Calculated properties

When CsCl-type CaPd (Pm-3m) is calculated with r²SCAN, the elastic constant C44 is 26.85 GPa, the Drude plasma energy (mean over directions) is 4.801 eV, the resistivity times mean free path, ρλ (mean over directions) is 17.16 10⁻¹⁶ Ω m², the Poisson's ratio (Hill average) is 0.341, the longitudinal speed of sound in a polycrystal is 3.981 km/s and the transverse speed of sound in a polycrystal is 1.956 km/s.

When rhombohedral TaVC2 (No. 160) is calculated with PET-OMat-S (machine-learned potential), the elastic constant C44 is 49.88 GPa, the Poisson's ratio (Hill average) is 0.376, the longitudinal speed of sound in a polycrystal is 5.721 km/s, the transverse speed of sound in a polycrystal is 2.552 km/s and the elastic Debye temperature is 366.0 K.

We ran PET-OMAD-S (machine-learned potential) on rhombohedral MgCaO2 (No. 166) and found that its elastic constant C44 is 87.52 GPa, its Poisson's ratio (Hill average) is 0.232, its longitudinal speed of sound in a polycrystal is 8.291 km/s, its transverse speed of sound in a polycrystal is 4.897 km/s and its elastic Debye temperature is 717.8 K.

When rhombohedral ordered Sn0.125Si0.875 (No. 160) is calculated with PET-OMAD-S (machine-learned potential), the elastic constant C44 is 33.15 GPa, the Poisson's ratio (Hill average) is 0.284, the Vickers hardness (empirical estimate) is 5.964 GPa, the longitudinal speed of sound in a polycrystal is 6.577 km/s, the transverse speed of sound in a polycrystal is 3.610 km/s and the elastic Debye temperature is 430.3 K.

We ran PET-OMat-S (machine-learned potential) on tetragonal MoGeSi (No. 129) and found that its elastic constant C44 is 140.1 GPa, its Poisson's ratio (Hill average) is 0.186, its longitudinal speed of sound in a polycrystal is 6.762 km/s, its transverse speed of sound in a polycrystal is 4.199 km/s and its elastic Debye temperature is 565.4 K.

When tetragonal ordered Ga0.25Al0.75As (No. 115) is calculated with PET-OMAD-S (machine-learned potential), the elastic constant C44 is 48.02 GPa, the Poisson's ratio (Hill average) is 0.268, the Vickers hardness (empirical estimate) is 5.517 GPa, the longitudinal speed of sound in a polycrystal is 5.307 km/s, the transverse speed of sound in a polycrystal is 2.990 km/s and the elastic Debye temperature is 348.9 K.

When tetragonal TaAs (tantalum monoarsenide) (No. 109) is calculated with PET-OMAD-S (machine-learned potential), the elastic constant C44 is 89.70 GPa, the Poisson's ratio (Hill average) is 0.283, the longitudinal speed of sound in a polycrystal is 4.914 km/s, the transverse speed of sound in a polycrystal is 2.705 km/s and the elastic Debye temperature is 348.5 K.

When HfNbC2 (P-3m1) is calculated with MACE-MPA-0 (machine-learned potential), the elastic constant C44 is 95.84 GPa, the Poisson's ratio (Hill average) is 0.301, the longitudinal speed of sound in a polycrystal is 6.300 km/s, the transverse speed of sound in a polycrystal is 3.364 km/s and the elastic Debye temperature is 481.6 K.

We ran GGA-PBEsol on trigonal ordered Si0.5Ge0.5 (No. 164) and found that its elastic constant C44 is 42.97 GPa, its Poisson's ratio (Hill average) is 0.232, its Vickers hardness (empirical estimate) is 8.008 GPa, its longitudinal speed of sound in a polycrystal is 6.214 km/s, its transverse speed of sound in a polycrystal is 3.673 km/s and its elastic Debye temperature is 437.2 K.

When tetragonal LaAuSb2 (No. 129) is calculated with GGA-PBEsol, the elastic constant C44 is 34.91 GPa, the Poisson's ratio (Hill average) is 0.302, the longitudinal speed of sound in a polycrystal is 3.561 km/s, the transverse speed of sound in a polycrystal is 1.897 km/s and the elastic Debye temperature is 215.1 K.

We ran rev-vdW-DF2 on graphite (carbon) (No. 194) and found that its elastic constant C44 is 3.67 GPa and its Poisson's ratio (Hill average) is 0.211. As measured, it has a C44 of 3.9 GPa (graphite, single crystal, basal-plane shear modulus) and a Poisson's ratio of 0.31 (graphite, polycrystal, 298 K, isotropic graphite, extrapolated to zero porosity).

When tetragonal TiCuAl2 (No. 123) is calculated with PET-MAD-S 1.6 (machine-learned potential), the elastic constant C44 is 113.1 GPa, the Poisson's ratio (Hill average) is 0.256, the longitudinal speed of sound in a polycrystal is 6.636 km/s, the transverse speed of sound in a polycrystal is 3.801 km/s and the elastic Debye temperature is 517.0 K.